Computed values

HSE06 hybrid DFT run on N_O in amorphous In-Ga oxide (In:Ga = 2:1), at the oxygen site with four indium nearest neighbours at 2.14, 2.16, 2.20 and 2.38 Å prior to defect formation (remark: a learned potential made the glass; not checked against measurements, and a related check on crystals missed; a single hole may be bound too weakly; one site in one model) finished: effective correlation energy U = -0.69 eV
optB88-vdW//r2SCAN+rVV10 run on hydroxylated ZrO2(-111) in the monoclinic phase, with 4.5 bridging OH/nm², MoCl5 adsorbed on a full inhibitor layer of butanethiol (bound by BuSH + OH* → C4H9S* + H2O; 3.0 per nm²), less one molecule per cell,, 1.33 nm² surface unit cell (remark: not checked against measurements) finished: molecular adsorption energy (negative if bound) = -2.31 eV
PBE0-D3(BJ)//ωB97X-D3(BJ) run on gas-phase dissociative ionization e⁻ + TiCl3(NEt2) → TiCl3⁺ + NEt2 + 2 e⁻ (remark: not checked against measurements) finished: thermodynamic threshold (T = 0 K) = 11.98 eV
r2SCAN on PBEsol geometries run on cubic ScAl3 [Pm-3m, no. 221], carbon atoms inserted at random interstitial positions, N_defects/N_sites = 12.0/100 finished: estimated relative weight of Sc states in the Fermi-level PDOS = 57 %, estimated relative weight of Al states in the Fermi-level PDOS = 34 %, estimated relative weight of C states in the Fermi-level PDOS = 9 %
r2SCAN ΔSCF on r2SCAN+rVV10 geometries run on clean MgO(100) surface, surface Mg atom (bonded to 5 O, and to Cl of the adsorbate; 0.1 Å above the adsorbate-free surface's top heavy atom) beside intact adsorbed AlMe2Cl, at a coverage of 0.71/nm² (remark: its lab check passed, but had no case like this) finished: Mg 2p3/2 BE shift from the substrate signal = 0.64 eV, initial-state contribution to the Mg 2p3/2 core-level shift relative to the substrate peak = 0.48 eV, core-hole screening contribution to the Mg 2p3/2 BE shift relative to the substrate signal = 0.16 eV
B2GP-PLYP-D3(BJ)//ωB97X-D3(BJ) run on gaseous GaBr2I, name: dibromoiodogallium (remark: not checked against measurements; probably a little low, as the bonds to iodine come out too short) finished: VEA = 0.75 eV, first VDE of the corresponding monoanion = 3.04 eV
transition-state theory on r2SCAN+rVV10 run on methylated a-SiO2 slab modeling SiOCH, bearing 2.8 Si-CH3 groups and 1.4 OH groups per nm², bis(ethylcyclopentadienyl)ruthenium adsorbed on a full inhibitor layer of butyltrihydroxysilane (bound by Si(nBu)(OH)3 → SiC4H11O3* + H*; 2.8 per nm²), 1.45 nm² periodic slab, gas held at 10 Pa (remark: not checked against measurements; one patch of a glass that a learned potential made; the slab may have a lower form; with estimated vibrations) finished: log10 θ_mol,eq (fractional, non-reactive) at 250 °C = -7.6
rev-vdW-DF2 run on CH3C(O)CHC(CH2)O* on Cu(111) finished: net charge of the adsorbed species by Bader analysis = -0.98 e, ΔΦ upon adsorption (1 adsorbate per 0.9 nm²) = -0.57 eV, highest harmonic wavenumber of the adsorbate = 3116 cm-1
r2SCAN+rVV10//rev-vdW-DF2 run on layer of H adatoms on the (110) surface of RuAl with mixed Al-Ru termination, 1.01 nm² surface supercell (remark: not checked against measurements; the slab's lower magnetic state isn't used) finished: E_f per adsorbate at 15.8 nm⁻² (average, referenced to H2(g)) = -0.66 eV, E_f per adsorbate at 17.8 nm⁻² (average, referenced to H2(g)) = -0.62 eV, E_f per adsorbate at 21.7 nm⁻² (average, referenced to H2(g)) = -0.57 eV, E_f per adsorbate at 23.7 nm⁻² (average, referenced to H2(g)) = -0.54 eV
a mean-field microkinetic model on optB88-vdW//rev-vdW-DF2 (worse than guessing on published processes) run on Mo3Si-on-Mo3Si(110) thermal ALD (Si-terminated starting surface, MoOCl4 pulse, then SiHCl3 pulse, then H2 pulse), doses: 10 Pa for 2 s then 100 Pa for 10 s then 100 Pa for 10 s, with 5 s purges (remark: this model missed its lab check; some by-products' volatility is assumed; saturation is unsure, as dense layers rebuild the surface; etching; that may be false, as this functional puts deposition too far uphill; the amount may depend on the film's assumed reach; etching may be this functional's error) finished: net Mo growth per cycle at 300 °C = -0.41 atoms/nm², net Si growth per cycle at 300 °C = -0.14 atoms/nm², net Mo growth per cycle at 400 °C = -0.20 atoms/nm², net Si growth per cycle at 400 °C = -0.067 atoms/nm²
r2SCAN meta-GGA run on monoclinic ZrHfO4 [Pc, no. 7], gold-on-hafnium substitution (Au_Hf), alloy with ordered site occupancies, energetically preferred defect structure taken separately for each charge (remark: not checked against measurements) finished: acceptor level (0/−) above Ev = 0.90 eV, pressure coefficient of ε(0/-1) − EV = -3 meV/GPa, pressure coefficient of the energy separation from the (0/-1) level up to the CBM = 16 meV/GPa
transition-state theory on r2SCAN on r2SCAN+rVV10 geometries run on porous organosilicate glass (SiCOH) with two methyl groups to three Si (modelled as Si27C18O45H54), one He atom (remark: not checked against measurements; the glass is a bond-switching model; may be far too high, as there is hardly a barrier; uncertain by an order of magnitude or more; a real film may be far more permeable; in some cells the top is approximate, as no saddle converged) finished: median log10 gas permeability over 5 cells (mol·m⁻¹·s⁻¹·Pa⁻¹, dilute limit, 25 °C) = -12.1, median log10 gas permeability over 5 cells (mol·m⁻¹·s⁻¹·Pa⁻¹, dilute limit, 200 °C) = -12.0, median log10 gas permeability over 5 cells (mol·m⁻¹·s⁻¹·Pa⁻¹, dilute limit, 400 °C) = -11.9
RPBE//rev-vdW-DF2 run on the reaction 23 Mo(s) + Mo(C6H6)2(g) → 12 Mo2C(s) + 6 H2(g) (remark: this method missed its lab check, putting depositions too far uphill) finished: ΔEel for the reaction = -5.21 eV, ΔG at 200 °C with each gas at 1 bar = -9.57 eV, ΔG at 300 °C with each gas at 1 bar = -10.14 eV, ΔG at 400 °C with each gas at 1 bar = -10.76 eV
ωB97M-V//ωB97X-D3(BJ) run on gaseous TiF3(SMe2), name: (dimethyl sulfide)trifluorotitanium (remark: not checked against measurements; spin-contaminated) finished: AEA to a weakly bound anionic complex of fragments = 0.54 eV
r2SCAN meta-GGA run on amorphous In-Ga-Zn-O (In:Ga:Zn = 4:2:3), O atom (bonded to 2 In and 1 Ga; 2.86 Å from the defect) at interstitial H (charge +1; as a hydroxyl; nearest metals Ga at 2.4 Å, In at 2.7 Å, Ga at 2.8 Å, In at 2.8 Å and In at 2.8 Å) (remark: such values missed their lab check; a learned potential made the glass) finished: ¹⁷O NMR quadrupolar coupling parameter C_Q = 4.76 MHz, asymmetry ηQ of the quadrupole coupling tensor = 0.36
r2SCAN+rVV10//rev-vdW-DF2 run on surface decomposition of CH3CHCHC* to CH2CHCHC* + H* on the Al termination of Al3Ti(110) (remark: the same calculation in rev-vdW-DF2 missed its lab check) finished: activation energy from the adsorbed reactant = 1.20 eV
r2SCAN-D4//ωB97X-D3(BJ) run on gas-phase dissociative ionization e⁻ + BH2(NEt2) → BH2 + NEt2⁺ (rearranged) + 2 e⁻ (remark: not checked against measurements) finished: thermodynamic threshold (T = 0 K) = 10.51 eV
binary-encounter-Bethe (BEB) theory on Hartree-Fock orbitals with an ωB97M-V threshold run on gaseous W(C2H4)(CO)5, name: pentacarbonyl(ethylene)tungsten (remark: not checked against measurements; its ionization threshold is unsure; Hartree-Fock's electronic state may differ from DFT's) finished: total ionization cross section at an incident electron energy of 50 eV = 20.6 Å², total ionization cross section at an incident electron energy of 70 eV = 22.6 Å², total ionization cross section at an incident electron energy of 100 eV = 22.7 Å², total ionization cross section at an incident electron energy of 200 eV = 19.0 Å², total ionization cross section at an incident electron energy of 500 eV = 11.6 Å², total ionization cross section at an incident electron energy of 1000 eV = 7.17 Å²
r2SCAN meta-GGA run on the asymmetric 22.6° grain boundary (13 -11 3)/(7 13 -9) (Σ13) in fcc Ir finished: excess volume per area, ΔV/A = 0.31 angstrom, nearest-neighbor Ir-Ir distance (shortest) = 2.43 angstrom
rev-vdW-DF2//r2SCAN+rVV10 run on W(110) (clean surface), reaction Mo(CO)6 → Mo(CO)5* + CO* at a full inhibitor layer of pyrrole (bound by pyrrole → C4H4N* + ½ H2; 4.7 per nm²), 1.48 nm² surface unit cell (remark: not checked against measurements; an unconfirmed saddle; the inhibitors move aside, over an unknown barrier) finished: ΔE‡ relative to the separated reactants = 1.20 eV, activation energy from the adsorbed state = 1.75 eV, ΔETS, inhibited minus uninhibited surface, each at its best site = 6.04 eV
scalar-relativistic PBE0 run on two-atom system of uncharged H and Mo in free space, classical trajectories on the repulsive branch of the lowest potential curve found, at the stated c.m. energy (remark: not checked against measurements) finished: momentum-transfer cross section at 100 eV = 1.09 Å², momentum-transfer cross section at 300 eV = 0.512 Å², momentum-transfer cross section at 1000 eV = 0.172 Å², momentum-transfer cross section at 3000 eV = 0.0543 Å²
r2SCAN meta-GGA run on amorphous InGaZnO4 (cooled at 3 K/ps), Zn atom (bonded to 5 O; 3.77 Å from the defect) at an O vacancy holding one H (charge -1; as H on metal; the missing O was bonded to 3 In; nearest metals In at 1.6 Å, In at 2.1 Å, In at 2.2 Å, Ga at 2.9 Å and Ga at 3.5 Å) (remark: such values missed their lab check; a learned potential made the glass; metals trap two of the electrons, and in HSE06 such forms are almost never as stable as charge +1) finished: electric quadrupole interaction constant C_Q(⁶⁷Zn) = 21.2 MHz, asymmetry ηQ of the quadrupole coupling tensor = 0.67
LAK run on triclinic Bi2Rh [P-1, no. 2], r2SCAN-optimized geometry with lattice parameters a < b < c (remark: without dispersion, so weakly bound layers or chains may lie too far apart) finished: product of bulk resistivity and electron mean free path ρ0λ (constant λ, conductivity averaged over directions) = 82.8 ×10⁻¹⁶ Ω m²
r2SCAN+rVV10 run on fivefold site on the (01-12) surface of GaF3, reaction Ga* + 3 F* + 2 SiI4(g) → Ga vacancy + GaFI2(g) + 2 SiFI3(g) at a top Ga atom (originally bonded to 5 F), surface unit cell of 2.01 nm² (remark: this method missed its lab check on which materials etch) finished: total reaction energy per atom removed = 2.41 eV
PBE0-D3(BJ)//ωB97X-D3(BJ) run on gaseous RuCpEt(CO), name: carbonyl(cyclopentadienyl)(ethyl)ruthenium (remark: not checked against measurements) finished: vertical ionisation energy (VIE) = 7.48 eV, ionization energy (adiabatic) = 7.03 eV, AEA (anion rearranges) = 0.68 eV, vertical detachment energy (VDE) of the structurally rearranged anion = 1.74 eV
r2SCAN+rVV10 run on individual Sn atom on a free-standing 1H-WSe2 membrane with a single-atom W vacancy, relaxed adsorption geometry, approach from above (remark: this method missed its lab check) finished: signed height from the midplane of the layer, positive above = 2.94 angstrom
DD-RSH-CAM run on cristobalite-like GeSe2 [I-42d, no. 122], tungsten-on-germanium substitution (W_Ge) finished: shortest W–Se bond length, q = +2 = 2.31 angstrom, Δr(W) from the lattice site, q = +2 = 0.02 angstrom, shortest W–Se bond length, q = +1 = 2.35 angstrom, Δr(W) from the lattice site, q = +1 = 0.01 angstrom, shortest W–Se bond length, q = 0 = 2.40 angstrom, Δr(W) from the lattice site, q = 0 = 0.01 angstrom
PBEsol on rescaled r2SCAN geometries (VASP) run on hexagonal Ge [P63/mmc, no. 194], Ge-site Sn substitution at the I3 (T2) fault lying in the (0001) plane, q = 0, with respect to the same defect in the bulk (remark: not checked against measurements) finished: E_site at d = 1.2 Å from the fault center (hexagonal layer) = 0.009 eV, E_site at d = 2.1 Å from the fault center (cubic layer) = 0.023 eV
RPBE run on C2H2 adsorbed on the clean Co(0001) surface, adsorbed without dissociation, 1.19/nm² finished: minimum C-Co distance between adsorbate C and surface Co = 2.02 angstrom
r2SCAN meta-GGA run on amorphous In-Ga-Zn oxide (In:Ga:Zn = 2:3:1), Zn atom (bonded to 4 O; 3.79 Å from the defect) at interstitial H (charge -1; as H on metal; nearest metals Ga at 1.5 Å, Ga at 1.9 Å, Ga at 3.1 Å, Ga at 3.6 Å and In at 3.8 Å) (remark: such values missed their lab check; a learned potential made the glass; usually not the lowest form at this charge; includes a lasting rearrangement of the glass) finished: electric quadrupole interaction constant C_Q(⁶⁷Zn) = 12.0 MHz, asymmetry ηQ of the quadrupole coupling tensor = 0.46
PBEsol + Boltzmann transport run on C54 TiSi2(001) with one adsorbed Ti atom per cell, 157 Å² surface cell, with a the shortest axis and c the longest (remark: the same calculation in r2SCAN missed its lab check on pure metals; the bare face reconstructs in this cell; includes a change of the whole surface's reconstruction) finished: diffuse scattering fraction 1 - p (0 for specular scattering) = 0.754, Δρ·d per surface, thick-film limit, averaged over current directions = 12.44 μΩ cm nm, dρ/d(1/t) per surface in the thick-film limit, J ∥ [100] = 13.67 μΩ cm nm, dρ/d(1/t) per surface in the thick-film limit, J ∥ [010] = 11.21 μΩ cm nm, diffuse scattering cross section per defect = 79.9 Å², excess ρ·t over the clean surface for a normalized defect density of 1 nm⁻² = 13.19 μΩ cm nm
RPBE on r2SCAN geometries run on K on Ta's site in amorphous Ta4N5, mean over sites (remark: not checked against measurements; a learned potential made the glass) finished: E_sub (vs. bulk K and bulk Ta) = 2.38 eV